First-principles data

GGA-PBEsol run on tetragonal BaCe4Y4 (space group I4/mmm, No. 139) finished: mean atomic volume = 30 Å^3/atom
HSE06 run on Hg3Zn2S5 (space group R3m), +2% biaxial strain in the (11-20) plane, other dimensions held finished: calculated band gap = 0.9 eV
EV93 run on orthorhombic CS2 (carbon disulfide) (space group Pbcn, No. 60), at 0.5 GPa finished: hole eff. mass (directional harmonic avg.) = 1.358 m0
GGA-PBEsol run on orthorhombic W2V2CN3 (space group Cmmm, No. 65) finished: formation energy = -0.5 eV/atom
HSE06 run on monoclinic Ba2Au2HfS5 (space group C2/m, No. 12) finished: mean atomic volume = 24 Å^3/atom
PBEsol+SOC run on tetragonal MnCo2Al3 (space group P4/mmm, No. 123) finished: net spin moment = 0.3 μB/atom
MACE-MPA-0 (machine-learned potential) run on monoclinic SrYGa8 (space group C2/m, No. 12) (remark: doubtful: it relaxed to a cell whose proportions differ from the given one's by over 8%) finished: formation energy = -0.4 eV/atom
HSE06 run on hexagonal CrMoRu6 (space group P-6m2, No. 187), +2% uniaxial strain along [11-20] (remark: doubtful: the cell isn't fully relaxed) finished: electronic DOS in a window of about ±0.2 eV centered on the Fermi energy = 0.817 states/eV per atom, total energy per atom referenced to zero strain = 5.574 meV/atom, σ (uniaxial, tension positive) = 7.434 GPa